Crystal & Symmetry & Case & Method & Remark & Substitution energy [eV] \\
\hline
rock-salt scandium monoselenide & - & B incorporated on the Se sublattice, site fraction 1/16 & r²SCAN & doubtful & 1.31 \\
Bi2Sb4S2Te7 & P3m1, No. 156 & Cl incorporated on the Te sublattice (site 5 of 7), site fraction 1/21 & rVV10 & doubtful: the cells may differ in a second way, such as a distortion that only some of them made, so their differences needn't come from the stated change & -0.93 \\
Sc3RuGa3Ge2 & P31m, No. 157 & W incorporated on the Sc sublattice, site fraction 1/9 & PBEsol & - & 3.34 \\
BaLaAgS3 & Cmcm, No. 63 & Bi incorporated on the S sublattice (5-fold site), site fraction 1/18 & TM & doubtful: it includes the strain energy of another functional's geometry & 3.37 \\
Lu2Ir2O7 & Fd-3m & S substituting for O (next to 4 Lu), 1 in 28 & GAM & - & 5.11 \\
Co2AuSe4 & I4_1/amd, No. 141 & Te incorporated on the Se sublattice, site fraction 1/16 & optB88-vdW & doubtful: it includes the strain energy of another functional's geometry & 0.32 \\
Hf5Ge3 & P63/mcm & Co substituting for Ge, 1 in 12 & PBEsol & doubtful & 1.68 \\
Li4BaAs2 & R-3m, No. 166 & Te incorporated on the As sublattice, site fraction 1/14 & LDA & doubtful: it includes the strain energy of another functional's geometry & -0.41 \\
Nb3Te2 & I4/mmm & S substituting for Te, 1 in 10 & PET-OMat-S (machine-learned potential) & doubtful: it includes the strain energy of another functional's geometry & -0.85 \\
MgBeSi2P4 & I-4, No. 82 & Au incorporated on the Mg sublattice, site fraction 1/4 & GAM & - & 1.11 \\
aluminum diboride & P6/mmm, No. 191 & P incorporated on the B sublattice, site fraction 1/48 & r²SCAN & doubtful & 2.97 \\
ZrFeNi4 & F-43m, No. 216 & Pt incorporated on the Ni sublattice, site fraction 1/16 & AM05 & doubtful: it includes the strain energy of another functional's geometry & -0.44 \\
pyrochlore Y2V2O7 & - & Bi incorporated on the Y sublattice, site fraction 1/8 & PBEsol & - & 6.21 \\
LaCr4Al8 & C2/m, No. 12 & Si incorporated on the Al sublattice (14-fold site), site fraction 1/16 & PET-OMat-S (machine-learned potential) & - & -0.01 \\
Mn5Si3 & P6_3/mcm, No. 193 & Sn incorporated on the Si sublattice, site fraction 1/12 & PBEsol & doubtful: the cells may be in different spin or electronic states, so their differences needn't come from the stated change & 2.85 \\
Hf2Ti3C4 & C2/m, No. 12 & O incorporated on the C sublattice (next to 1 Hf and 5 Ti), site fraction 1/12 & r²SCAN & - & -3.82 \\
Ta2Mn3Ge & R-3m, No. 166 & Hf incorporated on the Ta sublattice, site fraction 1/8 & PET-OMat-S (machine-learned potential) & - & -0.17 \\
Ta2PdS6 & C2/m, No. 12 & Br incorporated on the S sublattice (site 2 of 3), site fraction 1/18 & r2SCAN+D3(BJ)-ATM & - & 0.37 \\
hexagonal pentatitanium trisilicide & - & Fe incorporated on the Ti sublattice (15-fold site), site fraction 1/20 & HSE06 & doubtful: it includes the strain energy of another functional's geometry & 1.83 \\
Y4AsSe3 & I4/mmm & La substituting for Y (next to 2 As and 4 Se), 1 in 16 & PBEsol & - & -0.05 \\
β1-Cu3Al & Fm-3m & Mo substituting for Al, 1 in 8 & PBEsol & - & 2.82 \\
ZnC & P-3m1, No. 164 & B incorporated on the C sublattice, site fraction 1/18 & r2SCAN+D3(BJ) & - & 0.29 \\
Ca2Ir4NiP3 & P-4m2, No. 115 & Cu incorporated on the Ir sublattice (site 3 of 3), site fraction 1/12 & LDA & doubtful: it includes the strain energy of another functional's geometry & 0.40 \\
wurtz-stannite copper cadmium tin sulfide & - & Bi incorporated on the Cd sublattice, site fraction 1/4 & SevenNet-l3i5 (machine-learned potential) & - & 1.16 \\